Simulation summary

Mg3Ga in Pmmn, Hg substituting for Ga, 1 in 8 by DFT (PBEsol) → substitutional energy -0.46 eV
SrPd4Ag in F-43m, Ca on the Sr site, 1 in 4 by DFT (r2SCAN) → substitutional energy -0.28 eV
BaPt4Si4 in I4/m, (001) slab, 9.2 Å film by hybrid DFT (HSE06) → near-Fermi-level density of states (DOS, window half-width ≈ 0.2 eV) 0.283 states/eV per atom
orthorhombic GdTiO3, (100) slab, 5.6 Å film by PBEsol+U+SOC (remark: doubtful) → ionisation energy 3.22 eV